Relaxed structures from a DFT study of Sn on P's site in InAlP2 (P-4m2)

They can include metastable forms and reference structures, such as a clean host or a free molecule. Learned potentials proposed many of the starting structures, and made any amorphous part.

A periodic cell (Al12In12P23Sn, charge +1), relaxed in HSE06:
48
Lattice="-4.0164 -8.0328 -5.6938 4.0164 -8.0328 5.6938 -8.0328 4.0164 5.6938" pbc="T T T"
Sn -4.012 -6.024 -3.897
Al -6.311 -6.009 -2.686
P -2.113 -12.044 -1.669
P -1.946 -8.054 -1.463
P -6.067 -8.044 -1.482
P -6.093 -3.984 -1.467
P -1.959 -3.972 -1.456
In -4.013 -8.008 -0.002
In -4.025 -4.016 0.007
In -8.055 -8.048 0.062
In -8.067 -3.985 0.088
In 0.041 -3.913 0.064
P -0.015 -10.284 1.539
P -4.004 -10.04 1.504
P -4 -6.016 1.537
P -0.016 -6.029 1.504
P 0.008 -1.775 1.548
P -8.023 -6.022 1.572
P -7.916 -1.974 1.59
P -3.985 -2.013 1.551
Al -5.995 -10.058 2.789
Al -2.043 -10.085 2.847
Al -5.992 -5.995 2.826
Al -2.003 -6.03 2.836
Al -10.024 -5.95 2.833
Al -5.949 -2.003 2.892
Al -2.01 -1.967 2.858
Al -9.755 -1.989 3.039
P 1.889 -8.066 4.038
P -5.94 -12.062 4.078
P -2.002 -8.054 4.109
P -5.925 -8.042 4.058
P -1.989 -4.009 4.111
P -6.007 -4.027 4.169
P -6.018 0.013 4.181
In -8.044 -8.047 5.345
In -0.029 -8.058 5.698
In -3.982 -8.04 5.697
In -7.981 -4.122 5.75
In -3.983 -4.018 5.677
In -0.015 -4.019 5.686
P -4.037 -6.026 7.218
P -0.098 -6.033 7.204
P -4.02 -2.039 7.253
Al -6.022 -6.1 8.507
Al -2.052 -6.058 8.52
Al -6.058 -2.031 8.475
In -4.043 -3.983 11.06

A periodic cell (Al12In12P23Sn, charge -1), relaxed in HSE06 with forces of up to 0.23 eV/Å left:
48
Lattice="-4.0164 -8.0328 -5.6938 4.0164 -8.0328 5.6938 -8.0328 4.0164 5.6938" pbc="T T T"
Al -2.016 -10.012 -2.859
Al -6.188 -6.02 -2.769
P -2.033 -12.02 -1.606
P -6.066 -8.055 -1.505
P -1.943 -8.048 -1.501
P -6.089 -3.983 -1.509
P -1.951 -3.99 -1.506
In -3.993 -12.054 -0.005
In -4.004 -8.021 -0.026
In -8.079 -3.981 0.035
In -4.013 -4.015 -0.046
In 0.029 -4.008 0.045
P -4.023 -10.034 1.526
P -0.02 -10.046 1.531
P -3.995 -6.007 1.514
P -3.974 -2.019 1.529
P 0.009 -2.007 1.542
Sn 0.004 -14.055 1.572
P -8.031 -6.014 1.552
P 0.006 -6.024 1.561
P -7.944 -1.983 1.576
Al -6.023 -10.051 2.842
Al 1.969 -10.069 2.821
Al -2.02 -10.043 2.834
Al -5.994 -6.005 2.813
Al -2.005 -6.027 2.845
Al -1.985 -2.005 2.845
Al 1.998 -6.035 2.865
Al -9.883 -2.001 2.94
Al -5.952 -2.005 2.851
P -6.009 -12.085 4.096
P 1.98 -8.075 4.089
P -5.998 -8.005 4.078
P -2.016 -8.037 4.142
P -6.008 -4.015 4.145
P -1.998 -4.019 4.143
P -6.016 -0.003 4.157
In -8.034 -7.987 5.595
In -4.033 -8.038 5.684
In 0.016 -8.045 5.676
In -7.994 -4.025 5.737
In -4.001 -4.022 5.694
In -4.029 -0.02 5.738
P -4.053 -6.032 7.23
P -0.079 -6.042 7.215
P -4.031 -2.032 7.264
Al -2.044 -6.046 8.515
In -4.029 -4.066 11.3

A periodic cell (Al12In12P23Sn, net moment 1 μB), relaxed in HSE06:
48
Lattice="-4.0164 -8.0328 -5.6938 4.0164 -8.0328 5.6938 -8.0328 4.0164 5.6938" pbc="T T T"
Al -6.244 -6.018 -2.729
P -2.072 -12.031 -1.635
P -6.069 -8.052 -1.495
P -1.947 -8.049 -1.489
P -6.086 -3.985 -1.493
P -1.956 -3.979 -1.487
In -4.009 -8.014 -0.017
In -4.018 -4.013 -0.022
In -8.051 -8.046 0.052
In -8.07 -3.982 0.056
P -0.017 -10.137 1.531
P -4.012 -10.037 1.512
P -3.997 -6.01 1.523
P -0.007 -6.025 1.533
P -3.98 -2.013 1.54
P 0.011 -1.913 1.541
P -8.025 -6.014 1.56
P -7.933 -1.979 1.578
Sn 0.002 -14.054 1.67
Al -6.009 -10.051 2.811
Al -2.031 -10.061 2.839
Al -10.033 -5.974 2.832
Al -5.992 -6 2.818
Al -2.006 -6.026 2.841
Al 1.986 -6.036 2.821
Al -1.996 -1.988 2.85
Al -5.953 -2.002 2.867
Al -9.825 -1.993 2.983
P -5.976 -12.068 4.085
P 1.932 -8.065 4.062
P -5.962 -8.022 4.068
P -2.009 -8.043 4.124
P -1.996 -4.012 4.128
P -6.005 -4.019 4.152
P -6.015 0.006 4.164
In -8.037 -8.002 5.472
In -4.007 -8.037 5.689
In -0.007 -8.049 5.688
In -7.989 -4.062 5.735
In -3.994 -4.019 5.686
In 0.003 -4.022 5.688
In -7.998 0.048 5.741
P -4.045 -6.028 7.225
P -0.088 -6.037 7.212
P -4.026 -2.032 7.257
Al -6.044 -6.071 8.51
Al -2.048 -6.049 8.517
In -4.037 -4.043 11.177

A periodic cell (Al12In12P23Sn, charge +1), relaxed in HSE06 with forces of up to 0.11 eV/Å left:
48
Lattice="-4.0164 -8.0328 -5.6938 4.0164 -8.0328 5.6938 -8.0328 4.0164 5.6938" pbc="T T T"
Al -6.357 -6.02 -2.699
P -2.086 -12.028 -1.646
P -1.937 -8.065 -1.465
P -6.015 -8.038 -1.536
P -6.037 -4 -1.528
P -1.943 -3.977 -1.465
In -8.04 -8.039 0.027
In -3.99 -8.013 0.009
In -3.997 -4.025 0.009
In -8.055 -4.001 0.051
P -4.023 -10.038 1.526
P -4.005 -6.02 1.546
P 0 -6.027 1.544
P -3.995 -2.013 1.54
Sn 0.078 -14.058 1.649
P -0.008 -10.119 1.556
P -8.017 -6.024 1.551
P -7.95 -1.99 1.565
P 0.013 -1.933 1.559
Al -6.02 -10.047 2.819
Al -2.033 -10.045 2.83
Al -10.023 -5.971 2.831
Al -6.003 -6.01 2.837
Al -2.002 -6.028 2.846
Al -2.007 -2.005 2.837
Al -5.965 -2.008 2.868
Al -9.788 -2.002 3.059
P 1.922 -8.065 4.05
P -5.988 -12.056 4.112
P -5.988 -8.037 4.103
P -2.019 -8.045 4.128
P -2.001 -4.013 4.124
P -6.012 -4.02 4.15
P -6.01 0.006 4.155
In -8.087 -7.923 5.478
In -0.016 -8.065 5.676
In -4.009 -8.034 5.694
In -7.972 -4.057 5.748
In -3.999 -4.02 5.673
In -0.007 -3.996 5.674
In -7.976 0.039 5.752
P -4.039 -6.023 7.217
P -0.106 -6.028 7.178
P -4.011 -2.025 7.231
Al -6.024 -6.08 8.512
Al -2.059 -6.042 8.527
Al -6.029 -2.016 8.501
In -4.081 -4.124 11.18

A periodic cell (Al12In12P23Sn, charge +3), relaxed in HSE06 with forces of up to 0.10 eV/Å left:
48
Lattice="-4.0164 -8.0328 -5.6938 4.0164 -8.0328 5.6938 -8.0328 4.0164 5.6938" pbc="T T T"
Sn -4.192 -6.084 -3.401
Al -6.882 -6.009 -2.625
P -5.858 -7.914 -1.744
P -5.913 -4.106 -1.682
P -2.066 -12.061 -1.63
P -1.868 -8.115 -1.416
P -1.874 -3.968 -1.43
In -8.018 -8.015 0.008
In -3.932 -7.998 0.027
In -3.937 -4.055 0.033
In -8.044 -4.019 0.051
P -4.033 -10.045 1.487
P -7.955 -6.028 1.537
P 0.032 -6.025 1.53
P -7.973 -1.991 1.539
P -4.021 -2.006 1.501
P 0.008 -10.186 1.599
P -3.997 -6.033 1.563
P 0.078 -1.868 1.588
Al -2.054 -10.057 2.783
Al -6.008 -10.032 2.798
Al -1.975 -6.026 2.823
Al -2.007 -1.991 2.754
Al -9.945 -5.988 2.859
Al -5.983 -6.03 2.872
Al -5.977 -2.02 2.853
Al -9.694 -2.028 3.177
P -5.976 -12.023 4.118
P -6.002 -8.075 4.138
P -2.039 -8.063 4.081
P 1.944 -8.025 4.067
P -5.995 -4.023 4.134
P -2.011 -3.979 4.056
P -5.955 0.024 4.108
In -8.089 -7.962 5.513
In -0.052 -8.086 5.619
In -3.978 -4.01 5.633
In -0.042 -3.956 5.604
In -4.001 -8.024 5.68
In -7.894 -4.094 5.782
In -7.882 0.068 5.763
P -0.335 -6.01 7.054
P -4.108 -6.005 7.182
P -3.968 -2.013 7.181
Al -2.184 -6.014 8.511
Al -5.996 -2.007 8.466
Al -6.009 -6.075 8.552
In -4.067 -4.083 11.195

A periodic cell (Al12In12P23Sn, charge +3, net moment 2 μB), relaxed in DD-RSH-CAM:
48
Lattice="-4.0164 -8.0328 -5.6938 4.0164 -8.0328 5.6938 -8.0328 4.0164 5.6938" pbc="T T T"
Sn -4 -6.208 -3.762
Al -6.498 -5.99 -2.611
P -2.108 -12.052 -1.633
P -6.022 -8.03 -1.551
P -1.995 -8.059 -1.509
P -6.041 -3.98 -1.518
P -1.989 -3.981 -1.506
In -4.024 -8 0.034
In -4.018 -4.041 0.033
In -8.044 -4.021 0.071
P -4.034 -10.03 1.52
P -0.011 -6.01 1.543
P -7.891 -1.98 1.533
P -3.992 -2.016 1.532
P -0.033 -10.181 1.582
P -8.002 -6.036 1.566
P -4.007 -6.024 1.566
P 0.006 -1.852 1.579
Al -6.025 -10.046 2.796
Al -2.076 -10.043 2.841
Al -10.001 -5.991 2.817
Al -5.998 -6.009 2.847
Al -2.009 -6.019 2.848
Al -2.035 -1.996 2.838
Al -5.935 -2.015 2.878
Al -9.561 -1.996 3.125
P 1.906 -8.056 4.043
P -5.92 -12.054 4.074
P -5.945 -8.059 4.099
P -2.006 -8.038 4.104
P -6.026 -4.024 4.149
P -2.011 -4.002 4.102
P -6.007 0.009 4.139
In -8.05 -7.82 5.375
In -0.033 -8.075 5.675
In -3.973 -8.001 5.689
In -7.975 -4.055 5.747
In -3.999 -4.01 5.667
In -0.046 -3.979 5.675
In -4.042 -0.009 5.734
In -7.973 0.058 5.729
P -4.031 -6.006 7.216
P -0.116 -6.025 7.155
P -4.013 -2.027 7.23
Al -6.008 -6.071 8.489
Al -2.056 -6.05 8.511
Al -6.023 -2.018 8.478
In -4.024 -4.187 11.043

A periodic cell (Al12In12P23Sn, charge +2, net moment 1 μB), relaxed in DD-RSH-CAM with forces of up to 0.12 eV/Å left:
48
Lattice="-4.0164 -8.0328 -5.6938 4.0164 -8.0328 5.6938 -8.0328 4.0164 5.6938" pbc="T T T"
Sn -3.967 -6.037 -3.842
Al -6.447 -6.006 -2.64
P -2.126 -12.041 -1.688
P -6.017 -8.03 -1.54
P -6.043 -3.991 -1.511
P -1.936 -8.078 -1.444
P -1.941 -3.962 -1.443
In -8.049 -8.041 0.04
In -3.997 -8.004 0.019
In -4.002 -4.026 0.031
In -8.059 -4.001 0.08
P -4.012 -10.041 1.513
P -0.011 -6.029 1.514
P -0.007 -10.27 1.565
P -8.011 -6.029 1.565
P -4.005 -6.022 1.56
P -7.95 -1.978 1.577
P -4.005 -2.012 1.553
P 0.015 -1.79 1.566
Al -6.003 -10.052 2.79
Al -2.045 -10.064 2.831
Al -10.009 -5.952 2.83
Al -5.998 -6.005 2.841
Al -1.998 -6.029 2.837
Al -2.019 -1.984 2.834
Al -5.968 -2.01 2.884
Al -9.704 -1.998 3.139
P 1.883 -8.064 4.014
P -5.948 -12.049 4.087
P -5.947 -8.054 4.077
P -2.009 -8.052 4.103
P -1.996 -4.006 4.094
P -6.012 -4.026 4.154
P -6.007 0.014 4.154
In -8.083 -7.989 5.354
In -0.03 -8.074 5.68
In -3.985 -8.029 5.693
In -3.986 -4.017 5.66
In -0.024 -3.996 5.665
In -7.96 -4.121 5.762
In -7.962 0.101 5.765
P -4.034 -6.018 7.212
P -0.12 -6.026 7.17
P -4.007 -2.034 7.233
Al -6.003 -6.102 8.506
Al -2.065 -6.047 8.521
Al -6.044 -2.025 8.46
In -4.076 -4.039 11.066

A periodic cell (Al12In12P23Sn, charge +1), relaxed in DD-RSH-CAM:
48
Lattice="-4.0164 -8.0328 -5.6938 4.0164 -8.0328 5.6938 -8.0328 4.0164 5.6938" pbc="T T T"
Sn -4.012 -6.024 -3.886
Al -6.321 -6.008 -2.682
P -2.117 -12.042 -1.678
P -1.945 -8.055 -1.467
P -6.068 -8.044 -1.487
P -6.095 -3.982 -1.471
P -1.957 -3.971 -1.46
In -4.013 -8.007 -0.003
In -4.025 -4.016 0.006
In -8.056 -8.05 0.063
In -8.069 -3.984 0.09
In 0.043 -3.909 0.066
P -0.017 -10.291 1.545
P -4.004 -10.039 1.509
P -3.999 -6.016 1.542
P -0.017 -6.029 1.509
P -8.022 -6.023 1.578
P -7.91 -1.973 1.595
P -3.983 -2.015 1.556
P 0.008 -1.769 1.553
Al -5.994 -10.058 2.789
Al -2.044 -10.085 2.847
Al -5.991 -5.993 2.826
Al -2.003 -6.03 2.836
Al -10.024 -5.948 2.832
Al -5.945 -2.003 2.893
Al -2.009 -1.967 2.858
Al -9.746 -1.989 3.044
P 1.885 -8.067 4.029
P -5.921 -8.04 4.05
P -5.936 -12.063 4.07
P -2.002 -8.054 4.103
P -1.988 -4.009 4.104
P -6.007 -4.026 4.164
P -6.017 0.013 4.176
In -8.045 -8.05 5.34
In -0.029 -8.059 5.698
In -3.981 -8.039 5.696
In -3.982 -4.017 5.677
In -0.014 -4.019 5.685
In -7.98 -4.126 5.753
P -4.039 -6.026 7.222
P -0.103 -6.033 7.208
P -4.021 -2.04 7.26
Al -6.023 -6.101 8.506
Al -2.055 -6.059 8.52
Al -6.059 -2.032 8.475
In -4.043 -3.981 11.054

A periodic cell (Al12In12P23Sn, charge -1), relaxed in DD-RSH-CAM with forces of up to 0.19 eV/Å left:
48
Lattice="-4.0164 -8.0328 -5.6938 4.0164 -8.0328 5.6938 -8.0328 4.0164 5.6938" pbc="T T T"
Al -2.016 -10.011 -2.859
Al -6.198 -6.019 -2.764
P -2.034 -12.02 -1.614
P -6.067 -8.056 -1.509
P -1.94 -8.049 -1.504
P -6.092 -3.982 -1.512
P -1.949 -3.988 -1.51
In -3.992 -12.054 -0.005
In -4.004 -8.021 -0.027
In -8.082 -3.98 0.037
In -4.013 -4.015 -0.047
In 0.03 -4.008 0.046
P -4.023 -10.034 1.531
P -0.022 -10.047 1.537
P -3.994 -6.007 1.518
P -3.972 -2.021 1.534
P 0.009 -2.007 1.549
Sn 0.003 -14.055 1.578
P -8.031 -6.014 1.558
P 0.005 -6.024 1.567
P -7.94 -1.982 1.582
Al -6.022 -10.052 2.841
Al 1.968 -10.07 2.82
Al -2.022 -10.042 2.836
Al -5.993 -6.004 2.812
Al -2.005 -6.027 2.846
Al -1.985 -2.006 2.847
Al 1.997 -6.035 2.865
Al -9.874 -2.001 2.946
Al -5.948 -2.005 2.853
P -6.007 -12.086 4.088
P 1.978 -8.075 4.082
P -5.995 -8.004 4.07
P -2.016 -8.036 4.137
P -6.007 -4.015 4.14
P -1.997 -4.019 4.138
P -6.016 -0.003 4.151
In -8.033 -7.98 5.588
In -4.033 -8.039 5.684
In 0.016 -8.046 5.676
In -7.992 -4.025 5.738
In -4.001 -4.022 5.693
In -4.03 -0.021 5.74
P -4.056 -6.033 7.234
P -0.083 -6.042 7.219
P -4.032 -2.033 7.271
Al -2.047 -6.048 8.515
In -4.028 -4.072 11.293

A periodic cell (Al12In12P23Sn, net moment 1 μB), relaxed in DD-RSH-CAM:
48
Lattice="-4.0164 -8.0328 -5.6938 4.0164 -8.0328 5.6938 -8.0328 4.0164 5.6938" pbc="T T T"
Al -6.254 -6.018 -2.724
P -2.075 -12.03 -1.644
P -6.07 -8.053 -1.5
P -1.945 -8.05 -1.492
P -6.089 -3.983 -1.497
P -1.954 -3.978 -1.491
In -4.009 -8.013 -0.018
In -4.018 -4.013 -0.023
In -8.052 -8.047 0.053
In -8.071 -3.981 0.058
P -0.019 -10.14 1.537
P -4.012 -10.036 1.517
P -3.997 -6.01 1.528
P -0.008 -6.025 1.538
P -3.978 -2.015 1.545
P 0.011 -1.91 1.547
P -8.024 -6.014 1.566
P -7.928 -1.977 1.585
Sn 0.002 -14.054 1.679
Al -6.008 -10.051 2.811
Al -2.033 -10.06 2.84
Al -10.033 -5.973 2.832
Al -5.991 -5.998 2.817
Al -2.006 -6.026 2.842
Al 1.986 -6.036 2.821
Al -5.95 -2.002 2.869
Al -1.996 -1.988 2.851
Al -9.816 -1.993 2.988
P -5.973 -12.069 4.077
P 1.929 -8.066 4.054
P -5.959 -8.021 4.059
P -2.008 -8.043 4.119
P -6.005 -4.018 4.146
P -1.995 -4.012 4.122
P -6.014 0.006 4.158
In -8.038 -8 5.466
In -4.007 -8.037 5.689
In -0.007 -8.05 5.688
In -7.987 -4.064 5.736
In -3.993 -4.019 5.686
In 0.004 -4.021 5.688
In -7.996 0.05 5.742
P -4.048 -6.028 7.229
P -0.092 -6.038 7.216
P -4.027 -2.033 7.264
Al -6.045 -6.072 8.509
Al -2.051 -6.05 8.517
In -4.037 -4.046 11.171

A periodic cell (Al12In12P23Sn, charge +1), relaxed in DD-RSH-CAM with forces of up to 0.12 eV/Å left:
48
Lattice="-4.0164 -8.0328 -5.6938 4.0164 -8.0328 5.6938 -8.0328 4.0164 5.6938" pbc="T T T"
Al -6.364 -6.019 -2.696
P -2.089 -12.027 -1.655
P -1.935 -8.066 -1.469
P -6.015 -8.038 -1.542
P -6.037 -3.999 -1.534
P -1.941 -3.976 -1.469
In -8.04 -8.04 0.028
In -3.99 -8.013 0.009
In -3.996 -4.025 0.008
In -8.056 -4 0.052
P -4.023 -10.038 1.531
P -0.001 -6.026 1.549
P -3.994 -2.014 1.545
P -0.009 -10.123 1.562
P -8.016 -6.024 1.556
P -4.004 -6.02 1.552
P -7.947 -1.988 1.571
P 0.013 -1.929 1.565
Sn 0.072 -14.057 1.663
Al -6.02 -10.047 2.82
Al -2.034 -10.045 2.83
Al -10.022 -5.97 2.83
Al -6.002 -6.009 2.837
Al -2.002 -6.028 2.847
Al -2.007 -2.005 2.837
Al -5.963 -2.008 2.869
Al -9.782 -2.002 3.063
P 1.921 -8.066 4.041
P -5.985 -12.058 4.104
P -5.986 -8.036 4.095
P -2.018 -8.044 4.122
P -6.012 -4.02 4.144
P -2 -4.013 4.119
P -6.009 0.005 4.149
In -8.087 -7.926 5.475
In -0.015 -8.066 5.675
In -4.009 -8.034 5.694
In -3.998 -4.02 5.673
In -0.006 -3.996 5.673
In -7.971 -4.059 5.75
In -7.974 0.041 5.753
P -4.041 -6.023 7.222
P -0.111 -6.029 7.181
P -4.012 -2.027 7.238
Al -6.024 -6.081 8.512
Al -2.061 -6.043 8.526
Al -6.03 -2.016 8.501
In -4.08 -4.122 11.176

A periodic cell (Al12In12P23Sn, charge +3), relaxed in DD-RSH-CAM:
48
Lattice="-4.0164 -8.0328 -5.6938 4.0164 -8.0328 5.6938 -8.0328 4.0164 5.6938" pbc="T T T"
Sn -4.194 -6.081 -3.389
Al -6.894 -6.009 -2.627
P -5.86 -7.911 -1.752
P -5.914 -4.109 -1.691
P -2.065 -12.06 -1.638
P -1.867 -8.115 -1.42
P -1.872 -3.969 -1.435
In -8.014 -8.017 0.007
In -3.934 -7.998 0.026
In -3.938 -4.055 0.032
In -8.04 -4.018 0.051
P -4.035 -10.045 1.493
P -7.954 -6.029 1.541
P 0.032 -6.024 1.535
P -7.97 -1.99 1.543
P -4.021 -2.005 1.507
P 0.007 -10.195 1.605
P -3.998 -6.033 1.57
P 0.079 -1.86 1.593
Al -2.054 -10.059 2.783
Al -6.008 -10.033 2.801
Al -1.975 -6.027 2.824
Al -2.007 -1.989 2.753
Al -9.944 -5.987 2.858
Al -5.983 -6.03 2.873
Al -5.976 -2.019 2.854
Al -9.688 -2.029 3.177
P -2.009 -3.979 4.049
P -5.973 -12.024 4.113
P -6.002 -8.074 4.132
P -2.038 -8.064 4.075
P 1.946 -8.025 4.06
P -5.996 -4.023 4.128
P -5.952 0.024 4.102
In -8.089 -7.978 5.517
In -0.05 -8.086 5.617
In -3.978 -4.009 5.631
In -0.04 -3.955 5.603
In -4.001 -8.023 5.679
In -7.893 -4.099 5.785
In -7.879 0.073 5.764
P -0.346 -6.011 7.053
P -4.112 -6.004 7.186
P -3.968 -2.015 7.188
Al -2.19 -6.014 8.512
Al -5.996 -2.007 8.466
Al -6.01 -6.075 8.553
In -4.065 -4.069 11.198

A periodic cell (Al12In12P23Sn, charge +2, atomic moments summing to 0.5 μB), relaxed in r2SCAN:
48
Lattice="-4.0164 -8.0328 -5.6938 4.0164 -8.0328 5.6938 -8.0328 4.0164 5.6938" pbc="T T T"
Sn -3.98 -6.042 -3.908
Al -6.412 -6.007 -2.692
P -2.114 -12.041 -1.669
P -1.929 -8.074 -1.451
P -6.013 -8.023 -1.55
P -6.048 -4.003 -1.522
P -1.939 -3.971 -1.45
In -8.035 -8.031 0.037
In -3.992 -8.006 0.013
In -4.003 -4.028 0.023
In -8.055 -3.999 0.076
P -4.023 -10.041 1.514
P -0.003 -6.029 1.534
P -3.998 -2.009 1.548
P -0.015 -10.23 1.574
P -8.005 -6.023 1.569
P -4.005 -6.024 1.557
P -7.937 -1.986 1.583
P 0.02 -1.832 1.567
Al -2.058 -10.065 2.835
Al -6.012 -10.048 2.798
Al -10.005 -5.955 2.832
Al -5.993 -6.008 2.845
Al -2.001 -6.029 2.838
Al -2.017 -1.985 2.833
Al -5.96 -2.009 2.883
Al -9.739 -2.002 3.091
P 1.895 -8.061 4.031
P -5.963 -12.044 4.099
P -5.964 -8.056 4.097
P -2.019 -8.051 4.103
P -2 -4.005 4.093
P -6.003 -4.027 4.156
P -5.996 0.016 4.154
In -8.087 -7.945 5.386
In -0.038 -8.071 5.678
In -3.99 -8.036 5.703
In -3.983 -4.019 5.67
In -0.031 -3.994 5.667
In -7.956 -4.098 5.757
In -7.959 0.072 5.755
P -4.042 -6.021 7.225
P -0.127 -6.025 7.172
P -4.006 -2.025 7.233
Al -6.013 -6.1 8.514
Al -2.067 -6.043 8.521
Al -6.033 -2.022 8.472
In -4.076 -4.08 11.093
